Task: estimate the HSE06 with spin–orbit coupling result for the GaN/AlₓGa₁₋ₓN (x = 0.1875) interface grown on In₀.₀₆₂₅Al₀.₉₃₇₅N(0001) (remark: this method failed a lab check: barrier for holes).
Answer: hole barrier from the first layer into the second 0.150 eV

Q: What does a dielectric-dependent hybrid with spin–orbit coupling give for β-In0.25Ga1.75O3/β-AlIn0.25Ga0.75O3 on β-AlIn0.25Ga0.75O3(010)?
A: The electron barrier from the first layer into the second is 0.878 eV, the calculated first layer's gap is 4.869 eV and the calculated second layer's gap is 5.796 eV.